Within r2SCAN+rVV10, orthorhombic K2LiInAs2 (Cmce) is found to have a B/G of 1.60, a longitudinal sound velocity of 3.81 km s⁻¹, a shear sound velocity of 2.22 km s⁻¹, an average sound velocity of 2.47 km s⁻¹, a Θ_D of 247 K and a minimum lattice contribution to the thermal conductivity of 0.52 W/(m K).
hexagonal LaCuAgZn3 (P-6m2) was studied in r2SCAN, where its C_abs/V of a small sphere in water (400–700 nm) equals 25 μm²/μm³ and its C_abs/V of a small sphere in water (700–1350 nm) equals 4.8 μm²/μm³.
ScTi3Zn4 (P4/mmm) was studied in r2SCAN, where its product of resistivity and electron mean free path along the least favourable axis equals 38.4 ×10⁻¹⁶ Ω m².
SrGaSbO (P63mc) was studied in r2SCAN, where its band gap pressure coefficient equals 2.7 meV/GPa, its calculated volume deformation potential of the band gap a_V equals -0.14 eV, its calculated derivative of the smallest direct gap with respect to ln V equals -3.40 eV and its B equals 51.0 GPa.